## L12 CoNi3 (Pm-3m)
r2SCAN results
density: 9.16 g/cm³
energy above competing phases: 29 meV/atom
cohesive energy: 4.66 eV/atom
states at Fermi level: 1.27 per eV per atom